Task: estimate the r2SCAN result for cubic Be2W (#227).
Answer: modulus of rigidity (G) 196 GPa and E-modulus 458 GPa

Q: What does r2SCAN+rVV10 give for LiRhAl3 (Cmcm)?
A: The modulus of rigidity (G) is 65 GPa and the E-modulus is 165 GPa.

Task: estimate the r2SCAN+U result for Cr2GeSeO8 (Cmmm).
Answer: modulus of rigidity (G) 128 GPa and E-modulus 325 GPa

Task: estimate the r2SCAN result for orthorhombic NbScSi (#62).
Answer: modulus of rigidity (G) 61 GPa and E-modulus 157 GPa

Q: What does r2SCAN give for monoclinic NbPuO4 (#15)?
A: The modulus of rigidity (G) is 57 GPa and the E-modulus is 149 GPa.

Task: estimate the r2SCAN+U result for orthorhombic VCrLiO4 (#74).
Answer: modulus of rigidity (G) 68 GPa and E-modulus 174 GPa

Q: What does r2SCAN give for tetragonal palladium difluoride?
A: The modulus of rigidity (G) is 19 GPa and the E-modulus is 54 GPa.

Q: What does r2SCAN give for orthorhombic AlY (#63)?
A: The modulus of rigidity (G) is 36 GPa and the E-modulus is 92 GPa.

Task: estimate the r2SCAN result for triclinic Bi2K4O5 (#2).
Answer: modulus of rigidity (G) 17 GPa and E-modulus 43 GPa

Q: What does r2SCAN+rVV10 give for rhombohedral Pb2PoTe (#166)?
A: The modulus of rigidity (G) is 26 GPa and the E-modulus is 65 GPa.

Q: What does r2SCAN+rVV10 give for InTi2N MAX phase?
A: The modulus of rigidity (G) is 101 GPa and the E-modulus is 250 GPa.

Q: What does r2SCAN give for Tl6IO12 (R-3)?
A: The modulus of rigidity (G) is 39 GPa and the E-modulus is 107 GPa.

Q: What does r2SCAN give for Pr2Ga2Ge (Immm)?
A: The modulus of rigidity (G) is 35 GPa and the E-modulus is 90 GPa.

Task: estimate the r2SCAN+rVV10 result for cubic PdAsSe (#198).
Answer: modulus of rigidity (G) 41 GPa and E-modulus 108 GPa

Q: What does r2SCAN+rVV10 give for trigonal Sn2TlSe3 (#164)?
A: The modulus of rigidity (G) is 16 GPa and the E-modulus is 44 GPa.

Task: estimate the r2SCAN+rVV10 result for monoclinic Ag2K3 (#15).
Answer: modulus of rigidity (G) 6 GPa and E-modulus 14 GPa